Computed values

Calculations on β-quartz silicon(IV) oxide with r2SCAN+SOC yield a spin-splitting energy ΔE (VB) of 12 meV and a SOC-induced conduction-band spin splitting of 0.00 meV.

With r2SCAN+SOC, we obtain for Lu(SeO3)Cl in Pnma a spin-splitting energy ΔE (VB) of 0.00 meV, a coefficient α of the SOC-induced valence-band spin splitting of 0.00 eV Å, a SOC-induced conduction-band spin splitting of 0.00 meV and a conduction-band spin-splitting constant α of 0.00 eV Å.

Calculations on ordered Sr0.5Ca0.5Te2 in P4/nbm with r2SCAN+SOC yield a spin-splitting energy ΔE (VB) of 0.00 meV, a coefficient α of the SOC-induced valence-band spin splitting of 0.00 eV Å, a SOC-induced conduction-band spin splitting of 0.00 meV and a conduction-band spin-splitting constant α of 0.00 eV Å.

Calculations on cadmium selenite in Pnma with r2SCAN+SOC yield a spin-splitting energy ΔE (VB) of 0.00 meV, a coefficient α of the SOC-induced valence-band spin splitting of 0.00 eV Å, a SOC-induced conduction-band spin splitting of 0.00 meV and a conduction-band spin-splitting constant α of 0.00 eV Å.

With r2SCAN+SOC, we obtain for InBr2Cl in Cm a spin-splitting energy ΔE (VB) of 0.00 meV, a SOC-induced conduction-band spin splitting of 0.00 meV and a conduction-band spin-splitting constant α of 0.13 eV Å.

With r2SCAN+SOC, we obtain for ThNH in F-43m a spin-splitting energy ΔE (VB) of 600 meV and a SOC-induced conduction-band spin splitting of 0.00 meV.

With r2SCAN+SOC, we obtain for NiZr2S4 in Cm a spin-splitting energy ΔE (VB) of 0.00 meV, a coefficient α of the SOC-induced valence-band spin splitting of 0.11 eV Å, a SOC-induced conduction-band spin splitting of 7 meV and a conduction-band spin-splitting constant α of 0.10 eV Å.

With r2SCAN+SOC, we obtain for Ca2YSbO6 in Pc a spin-splitting energy ΔE (VB) of 0.00 meV and a SOC-induced conduction-band spin splitting of 0.00 meV.

With r2SCAN+SOC, we obtain for Sr11(CN2)2N6 in P4_2/mnm a spin-splitting energy ΔE (VB) of 0.00 meV, a coefficient α of the SOC-induced valence-band spin splitting of 0.00 eV Å, a SOC-induced conduction-band spin splitting of 0.00 meV and a conduction-band spin-splitting constant α of 0.00 eV Å.

Calculations on BeB2C2 in Pmmn with r2SCAN+SOC yield a spin-splitting energy ΔE (VB) of 0.00 meV, a coefficient α of the SOC-induced valence-band spin splitting of 0.00 eV Å, a SOC-induced conduction-band spin splitting of 0.00 meV and a conduction-band spin-splitting constant α of 0.00 eV Å.

With r2SCAN+SOC, we obtain for C2H10Ce2F10N2 in C2/c a spin-splitting energy ΔE (VB) of 0.00 meV, a coefficient α of the SOC-induced valence-band spin splitting of 0.00 eV Å, a SOC-induced conduction-band spin splitting of 0.00 meV and a conduction-band spin-splitting constant α of 0.00 eV Å.

With r2SCAN+SOC, we obtain for SrBi2O4 in R-3m a spin-splitting energy ΔE (VB) of 0.00 meV, a coefficient α of the SOC-induced valence-band spin splitting of 0.00 eV Å, a SOC-induced conduction-band spin splitting of 0.00 meV and a conduction-band spin-splitting constant α of 0.00 eV Å.

Calculations on KPb2IO6 in P2_1/c with r2SCAN+SOC yield a spin-splitting energy ΔE (VB) of 0.00 meV, a coefficient α of the SOC-induced valence-band spin splitting of 0.00 eV Å, a SOC-induced conduction-band spin splitting of 0.00 meV and a conduction-band spin-splitting constant α of 0.00 eV Å.

Calculations on C4H11NO4 in Pca2_1 with r2SCAN+SOC yield a spin-splitting energy ΔE (VB) of 0.00 meV and a SOC-induced conduction-band spin splitting of 1 meV.

Calculations on sodium cuprate(III) in C2/m with r2SCAN+SOC yield a spin-splitting energy ΔE (VB) of 0.00 meV, a coefficient α of the SOC-induced valence-band spin splitting of 0.00 eV Å, a SOC-induced conduction-band spin splitting of 0.00 meV and a conduction-band spin-splitting constant α of 0.00 eV Å.

With r2SCAN+SOC, we obtain for cubic potassium hexahydridosilicate a spin-splitting energy ΔE (VB) of 0.00 meV, a coefficient α of the SOC-induced valence-band spin splitting of 0.00 eV Å, a SOC-induced conduction-band spin splitting of 0.00 meV and a conduction-band spin-splitting constant α of 0.00 eV Å.